Calculated properties

Pb3Se2Te [No. 12] (Immm atomic arrangement) was studied in DFT-PBEsol, where its ΔE vs. C2/c order equals 1.699 meV/atom.
Within DFT-PBE, Ta3WC4 [No. 2] (C2/m-type order, 42% pairs of dissimilar atoms) (remark: doubtful: it includes the strain energy of another functional's geometry) is found to have a ΔE vs. C2/c order of 0.404 meV/atom.
Within PET-OMAD-S (machine-learned potential), Ti3CN2 [C2/m] (Immm order) is found to have a ΔE vs. C2/c order of 0.553 meV/atom.